compound & symmetry & case & theory & remark & result \\
\hline
Si0.5Ge0.5(100)-2×1 with 1 ML of Cl (one on every dimer atom) & - & reacted O2 (split into 2 × O (on Si)), 0.82 nm⁻² coverage & r2SCAN on r2SCAN+rVV10 geometries & one random arrangement of the alloy; other products may be lower & change in the vacuum energy level from the adsorbate-free to the adsorbate-covered surface -0.02 eV \\
amorphous HfSiO4 & - & reaction Si-O + CH3OH → Si-OCH3 + H-O of one molecule with one Si-O bond, at one 1.6 Å bond picked for a low transition state, with the attacked Si bonded to 4 O, and the leaving O to 1 Si and 1 Hf at an angle of 151° to the bond & transition-state theory on r2SCAN+rVV10 & not checked against measurements; a learned potential made the glass; other bonds change too; the search is unsure in glasses with a metal; the attacked bond doesn't fully break; no tunnelling or back reaction & common logarithm of the rate per bond in s⁻¹ at sorption equilibrium with 1 bar of gas at 400 °C 1.6; common logarithm of the rate per bond in s⁻¹ at sorption equilibrium with 1 bar of gas at 900 °C 2.7 \\
amorphous In-Ga-Zn-O (In:Ga:Zn = 5:1:6) & - & O atom (neighbours Zn at 1.94 Å (which has 3 O), Zn at 1.97 Å (4 O), Zn at 1.99 Å (3 O), Zn at 2.03 Å (4 O); 2.61 Å from the defect) at an O vacancy (charge 0; the missing O was bonded to 2 In and 2 Zn; nearest metals In at 1.7 Å, Zn at 1.7 Å, In at 2.4 Å, Zn at 2.7 Å and Zn at 3.1 Å) & r2SCAN with a full core hole & such values missed their lab check; a learned potential made the glass & O K-edge NEXAFS onset shift referenced to the same atom without the defect -0.23 eV; centre-of-gravity shift of the O K-edge absorption spectrum with respect to the same atom in the defect-free cell -0.12 eV \\
melt-quenched amorphous InGaZnO4 (quench rate 3 K/ps) & - & Ga atom (bonded to 4 O; 3.98 Å from the defect) at interstitial H (charge -1; as a hydroxyl; nearest metals Zn at 2.5 Å, In at 2.6 Å, In at 2.7 Å, In at 2.7 Å and In at 2.7 Å) & HSE06 on r2SCAN geometries & such values missed their lab check; a learned potential made the glass; metals trap two of the electrons, and in HSE06 such forms are almost never as stable as charge +1; includes a lasting rearrangement of the glass & C_Q(⁷¹Ga) 9.1 MHz \\
H diffusion along the Σ7 (321)[-111] symmetric tilt grain boundary in bcc Mo & - & - & RPBE & the same calculation in r2SCAN missed its lab check & relative energy of substitutional H, referenced to the most stable H state there 1.35 eV; interstitial H energy relative to the most stable H site there 0.00 eV \\
reaction [In(C5H7O2)(H2O)4]²⁺ + C5H7O2⁻ ⇌ [In(C5H7O2)2(H2O)2]⁺ + 2 H2O in aqueous solution & - & ligand, in any protonation state: acetylacetonate & PBE0-D3(BJ)/SMD//B3LYP-D4 with 12 explicit outer waters & the same calculation in ωB97M-V/SMD missed its lab check; the method's mean absolute error on like measurements is 3.3 log units & decadic logarithm of the complexation constant at 25 °C 6.8 \\
amorphous In-Ga-Zn oxide (In:Ga:Zn = 1:3:6) & - & In atom (neighbours O at 2.10, 2.10, 2.11, 2.28 and 2.32 Å; nearest metal Zn at 3.11 Å; 4.26 Å from the defect) at an O vacancy holding one H (charge 0; as H on metal; the missing O was bonded to 1 In, 2 Ga and 1 Zn; nearest metals Zn at 1.7 Å, Ga at 1.9 Å, Ga at 2.3 Å, In at 2.7 Å and Ga at 3.2 Å) & r2SCAN meta-GGA & a learned potential made the glass; it may ionize in a larger cell; this form is never the stable one in HSE06 & s-orbital spin population in the atom's PAW sphere 0.011 electrons; p component of the local spin magnetization in the PAW sphere 0.003 electrons; d contribution to the atomic spin moment inside the PAW sphere 0.000 electrons \\
α-Al2O3 & R-3c & N on O's site next to Zn on Al's site, charge 0, spin 1, about C1 symmetry, nucleus: Al with 5 O at 1.84 to 1.97 Å and 1 N at 1.90 Å, 1.9 Å from the atom with the most spin & PBEsol on HSE06 geometries & the isotropic part lacks core polarization & ²⁷Al isotropic hyperfine coupling constant -20.3 MHz; ²⁷Al anisotropic hyperfine constant b (A∥ = a + 2b) 0.98 MHz \\
hydroxylated (0001) slab of hexagonal La2O3 (OH coverage: 10.0 nm⁻²) & - & surface O atom (bonded to H and 2 La, and to Zr of the adsorbate; level with the adsorbate-free surface's top heavy atom) beside the adsorbed product of the step O-H* + O-Zr(NEtMe)3* → (O)2Zr(NEtMe)2* + HNEtMe (earlier: Zr(NEtMe)4 binds at O-H and loses NEtMe as HNEtMe), 0.83 nm⁻² coverage & HSE06 ΔSCF on r2SCAN+rVV10 geometries & its lab check passed, but had no case like this; one of several forms of this termination; the surface is metastable, as it has a lower form; the product may have lower forms; a little less sure, as it converged slowly & EB(O 1s) (adsorbate-free surface E_vac = 0, calibrated to one experimental line) 534.78 eV \\
zircon (ZrSiO4) & - & nearest-neighbor P_Si–V_Zr pair, charge -1, C1 symmetry, local vibrational mode: the 3rd highest of 3 found about its light atoms, in a phonon gap & RPBE at r2SCAN's lattice & its lab check passed, but had no case like this & harm. freq. 699 cm^-1 \\
Cl-covered Ge(001)-2×1 & - & reaction Ge2H6(g) + Cl* → GeH3* + GeH3Cl(g) (exchange with a surface group; the two bonds swap partners) at a surface Sn atom next to Ge, 2.56 nm² cell & RPBE//r2SCAN+rVV10 & not checked against measurements; other bonds change too & Ea,fwd, largest local-minimum-to-saddle rise 1.35 eV; ETS − E(separated reactants) 1.98 eV; activation energy of the reverse step, largest rise from a minimum to a saddle 1.29 eV; overall energy barrier including desorption (largest rise from any state to a later one) 1.98 eV \\
NH2-terminated α-cristobalite SiO2(101) at 4.9 NH2 nm⁻² & - & etch step (*O)3Si(NH2) + HF(g) + HF(g) → (*O)3SiF + HF(g) + NH3(g) (HF replacing NH2, with a second HF as the proton's relay), 1.63 nm² slab model & r2SCAN+rVV10 & not checked against measurements; the surface is metastable, as it has a lower form & total binding energy of the two coadsorbed reactants relative to the free molecules and surface (negative if bound) -1.53 eV; ΣE(isolated products) − ΣE(isolated reactants) -0.71 eV; reaction energy from separated reactants to separated products at the most favorable site found -0.85 eV; energy of the adsorbed products relative to the separated reactants -1.60 eV; energy change on desorption of both gaseous product molecules 0.89 eV \\
Mn3 cluster adsorbed on clean InP(110) & - & most stable horizontal arrangement & r2SCAN+rVV10 & an atom lies within the surface; the flat form isn't level & shortest Mn-Mn distance in the cluster 2.89 angstrom; distance to the nearest surface P atom 2.40 angstrom; total Bader charge of the cluster 2.53 e; net spin magnetisation of the cluster by Hirshfeld partitioning 4.7 μB; E_adh, frozen free-cluster reference (positive = bound) 7.00 eV \\
gas-phase abstraction Ti(N(CH3)2)2Cl2 + O → Ti(CH3NCH2)(N(CH3)2)Cl2 + OH & - & - & transition-state theory with Eckart tunneling on r2SCAN-D4//ωB97X-D3(BJ) & not checked against measurements; in ωB97M-V at 300 °C it's limited by collisions, so only an upper bound; overstated, as the saddle lies below the reactants; the pair may be trapped as a complex & decadic logarithm of the reaction rate constant in cm³ per molecule per second at 100 °C in the high-pressure limit -9.2; decadic logarithm of the reaction rate constant in cm³ per molecule per second at 200 °C in the high-pressure limit -9.2; decadic logarithm of the reaction rate constant in cm³ per molecule per second at 300 °C in the high-pressure limit -9.1; decadic logarithm of the reaction rate constant in cm³ per molecule per second at 400 °C in the high-pressure limit -9.1 \\
NbN & Fm-3m & in hydrostatic tension & r2SCAN meta-GGA & in r2SCAN the structure is unstable, or nearly so, even before it's strained & change in volume at 0.8% average linear strain 2.4 %; change in volume at 2% average linear strain 6.1 %; change in volume at 4% average linear strain 12.5 %; change in volume at 6% average linear strain 19.1 %; change in volume at 8% average linear strain 26.0 %; change in volume at 10% average linear strain 33.1 % \\
interstitial O near the polar-face SiO2/4H-SiC interfaces, model 3 & - & 0.3 Å into the 4H-SiC from interface 1, the Si face, (0001), of 4H-SiC against SiO2, bonded to 2 Si at charge 0, bonded to 2 Si at charge -2 & TASK & one site in one model; a metastable level in HSE06; the defect moves or rebonds away from this site; its depth differs with its charge; the same calculation in HSE06 missed its lab check & position of the 0/-1 charge transition level relative to the valence-band maximum of 4H-SiC 0.84 eV \\
rutile tin dioxide & - & Hg_Sn, charge +1, spin 1/2, about C2h symmetry, nucleus: O with 1 Hg at 2.05 Å and 2 Sn at 2.09 to 2.13 Å, 2.65 Å from the atom with the most spin, mean of 2 alike & HSE06 hybrid DFT & - & isotropic ¹⁷O HFCC -7.39 MHz; ¹⁷O anisotropic hfi parameter (A∥ − a)/2 -8.01 MHz; Voronoi atomic spin population ρ 0.044 electrons; s-orbital spin population in the atom's PAW sphere 0.001 electrons; integrated p spin density inside the atomic PAW sphere 0.040 electrons \\
baddeleyite-type hafnia & - & nearest-neighbor Mg_Hf–Sc_Hf pair, charge 0, spin 1/2, about C1 symmetry, nucleus: Hf with 7 O at 2.03 to 2.30 Å, 2.3 Å from the atom with the most spin & r2SCAN on HSE06 geometries & - & Voronoi atomic spin population ρ -0.001 electrons \\
transition state of the gas-phase silylation MoH2(EtCp)2 + SiH4 → MoH2(EtCp)(SiH3) + EtCpH & - & triplet path; EtCpH: 1-ethylcyclopentadiene & ωB97X-D3(BJ) & - & forming H–C bond length 1.61 angstrom; forming-bond H-C Mayer BO 0.32 \\
amorphous oxide of Ga and Zn in the atomic ratio 1:5 & - & O atom (neighbours Ga at 1.88 Å (which has 4 O), Zn at 1.97 Å (4 O), Zn at 2.01 Å (3 O), Zn at 2.03 Å (4 O); 3.19 Å from the defect) at an O vacancy (charge +2; the missing O was bonded to 2 Ga and 1 Zn; nearest metals Zn at 2.3 Å, Ga at 2.9 Å, Ga at 2.9 Å, Zn at 3.0 Å and Zn at 3.2 Å) & r2SCAN with a full core hole & such values missed their lab check; a learned potential made the glass; includes a lasting rearrangement of the glass & O K-edge NEXAFS onset shift referenced to the same atom without the defect 0.43 eV; centre-of-gravity shift of the O K-edge absorption spectrum with respect to the same atom in the defect-free cell 0.33 eV \\
Ge(110):H (1 H per top Ge) & - & etch step (*Ge)(*GeH)2GeH + HF(g) + H2O(g) → (*GeH)2GeHF + *GeH + H2O(g) (HF breaking the Ge-Ge back bond, with H2O as the proton's relay), 1.36 nm² slab model & r2SCAN+rVV10 & its k-points omit Γ, so the gap may be too wide & HOMO level of the slab before the etch step (E_vac = 0) -4.97 eV; position of the slab's lowest empty level prior to reaction, with the vacuum level set to zero -2.84 eV; highest occupied orbital energy ε_HOMO of the slab relative to E_vac (post-step, any volatile product removed) -5.14 eV; bottom of the slab's unoccupied states relative to vacuum at the end of the step, with any evolved gas removed -3.01 eV \\
the reaction SiHCl3* → SiHCl2* + Cl* on Si-terminated Mo3Si(110) precovered with 3.7 N(CH3)2 per nm² & - & 1.35 nm² cell & r2SCAN+rVV10//rev-vdW-DF2 & not checked against measurements; the layer rearranges into a higher form than its reference, and a lower one may exist; the search may have missed a lower arrangement of the layer & reaction energy with each species adsorbed separately -0.93 eV \\
amorphous Ga-Zn oxide (Ga:Zn = 2:1) & - & O atom (bonded to 2 Ga and 1 Zn at 1.78 to 1.95 Å), defect-free, quenched sample 6 & r2SCAN meta-GGA & such values missed their lab check; a learned potential made the glass & nuclear quadrupole coupling constant C_Q of ¹⁷O 4.83 MHz; quadrupolar asymmetry 0.78 \\
Si(110):H (1 H per top Si) & - & etch step (*Si)(*SiH)2Si• + CH3Cl(g) → (*Si)(*SiH)2SiCl + CH3(g) (the dangling bond taking Cl from CH3Cl), 1.25 nm² slab model & HSE06-D3(BJ)//r2SCAN+rVV10 with a ωB97M-V cluster correction & not checked against measurements & adsorption energy of the pre-reaction complex (negative if exothermic) -0.22 eV; ΣE(isolated products) − ΣE(isolated reactants) -0.55 eV; energy of the adsorbed products relative to the separated reactants -0.66 eV; E_des of the gaseous product 0.11 eV \\